Simulation summary

optB88-vdW//rev-vdW-DF2 gives NH3(ads) → NH2(ads) + H(ads) on acetylacetonate-covered Rh(211) (1.7 ligands/nm²) (1.78 nm² cell, acac: acetylacetonate) (remark: the same calculation in rev-vdW-DF2 missed its lab check on clean surfaces' barriers; the clean surface's cell may differ in width) a transition-state energy relative to that on the clean surface, both referenced to the gas phase of 0.07 eV.